{"compound": "(20-21)-oriented SrPd5 surface", "space_group": "P6/mmm, no. 191", "method": "r2SCAN", "surface energy [J/m²]": 1.37}
{"compound": "(110)-oriented Pa3Sb4 surface", "space_group": "I-43d, no. 220", "method": "PBE", "surface energy [J/m²]": 1.06}
{"compound": "(0001)-oriented TlLuTe2 surface", "space_group": "P-3m1, no. 164", "system": "alternative termination", "method": "r²SCAN+rVV10", "remark": "may be polar", "surface energy [J/m²]": 0.63}
{"compound": "(110)-oriented Th3Si surface", "space_group": "Pm-3m, no. 221", "method": "PBE", "surface energy [J/m²]": 1.05}
{"compound": "(111)-oriented CaYNi4 surface", "space_group": "F-43m, no. 216", "system": "alternative termination", "method": "r2SCAN", "surface energy [J/m²]": 1.43}
{"compound": "YPt", "space_group": "Pm-3m", "system": "(110) surface", "method": "r²SCAN+rVV10", "surface energy [J/m²]": 1.32}
{"compound": "(100)-oriented RaCuN surface", "space_group": "Cmcm, no. 63", "method": "r²SCAN+rVV10", "surface energy [J/m²]": 0.65}
{"compound": "(001)-oriented CeThN2BrCl surface", "space_group": "P4mm, no. 99", "method": "r2SCAN", "surface energy [J/m²]": 0.17}